DFT-HSE06 gives the Mn_Mg defect in tetragonal Mg2PdZn5 [I4/mmm, No. 139] (1 in 8) (remark: doubtful) a substitution energy of 0.09 eV.
DFT-PBEsol predicts that Cl substituting for O (site 1 of 3) in CaHfGeO5 [C2/c] (1 in 20) has a substitution energy of 3.93 eV.
DFT (LDA) gives the Cu_Zn defect in trigonal SrZn2P2 [P-3m1, No. 164] (1 in 12) (remark: doubtful: it includes the strain energy of another functional's geometry) a substitution energy of 0.64 eV.
BEEF-vdW gives the Lu_Y defect in tetragonal YPt2Cu [I4/mmm, No. 139] (1 in 8) (remark: doubtful: it includes the strain energy of another functional's geometry) a substitution energy of -0.07 eV.
optB88-vdW predicts that Al substituting for Mg (site 4 of 5) in Mg12In3Ga [P4/mmm] (1 in 48) (remark: doubtful: it includes the strain energy of another functional's geometry) has a substitution energy of 0.25 eV.
DFT-PBEsol predicts that Ti substituting for W in WMo5Al2 [P-4m2] (1 in 4) has a substitution energy of -0.62 eV.
DFT-r2SCAN gives the Ag_Bi defect in cubic Zr6BiSb [Pm-3, No. 200] (1 in 4) a substitution energy of 0.96 eV.
DFT-PBEsol gives the Rh_Ta defect in orthorhombic LaTaO4 (1 in 4) a substitution energy of 8.80 eV.
DFT (LDA) predicts that the Cd_Ga defect (site 2 of 3) in monoclinic ordered In0.5Ga0.5N [Pm, No. 6] (1 in 6) (remark: doubtful: it includes the strain energy of another functional's geometry) has a substitution energy of 3.31 eV.
PET-OMat-S (machine-learned potential) predicts that the Al_Co defect in orthorhombic CoNiB [Fdd2, No. 43] (1 in 8) has a substitution energy of -0.11 eV.
DFT-HSE06 gives the Ca_Mg defect in rhombohedral Mg2NiCu3 [R-3m, No. 166] (1 in 8) a substitution energy of 0.02 eV.
DFT (LDA) predicts that the Cd_Ta defect in tetragonal MgTa2O6 [P4_2/mnm, No. 136] (1 in 8) (remark: doubtful: it includes the strain energy of another functional's geometry) has a substitution energy of 12.23 eV.